Calculated properties

When the initial uptake of tricarbonyl(trimethylenemethane)ruthenium after the inhibitor butylamine (100 Pa; a full layer wherever it stays) on Ru(0001) (bare) versus SiOCH, represented by methylated amorphous SiO2 with 2.8 Si–CH3 and 1.4 OH per nm² (precursor pressure of 10 Pa) is calculated with transition-state theory on rev-vdW-DF2//r2SCAN+rVV10 (no better than guessing on published processes) (remark: this method missed its lab check on sticking probabilities; first steps on ideal surfaces, not a film's selectivity; one patch of a glass that a learned potential made; the slab may have a lower form; this approach missed its lab check on selectivity; uptake on Ru(0001) is rough; uptake on SiOCH may be too low), the orders of magnitude by which uptake on Ru(0001) is faster than on SiOCH at 150 °C is 6.7.